| formula | system | theory | remark | result |
|---|---|---|---|---|
| reaction Ni(CH2CHCH2)2* → Ni(CH2CHCH2)* + CH2CHCH2* on Al/Ni-terminated NiAl(110) precovered with 2.1 CH3CH(CH2)CH3 per nm² | simulation cell of 0.94 nm² in the surface plane | harmonic transition-state theory on optB88-vdW//rev-vdW-DF2 | the same calculation in rev-vdW-DF2 missed its lab check on clean surfaces' barriers; may be too fast, as any rise to the separated fragments isn't counted | log10 of the forward rate constant in s⁻¹ (200 °C) 13.0; log10 of the forward rate constant in s⁻¹ (300 °C) 13.1; log10 of the forward rate constant in s⁻¹ (400 °C) 13.1; log10 of the reaction probability per collision from the gas (300 °C, if the layer doesn't block it) 0.0 |
| RhCl(PF3)2 adsorbed on Rh(211) already carrying 7.9 O adatoms per square nanometre | simulation cell of 1.78 nm² in the surface plane | r2SCAN+rVV10//rev-vdW-DF2 | the same calculation in rev-vdW-DF2 missed its lab check on clean surfaces; the surface itself rearranges; the layer rearranges into a higher form than its reference, and a lower one may exist; it may split as it lands; a bond is so stretched that an adsorbate may be little more than its pieces; an adsorbed state may be short-lived; the slab's lower magnetic state isn't used | change in adsorption energy from the clean surface (positive if weaker) 1.63 eV |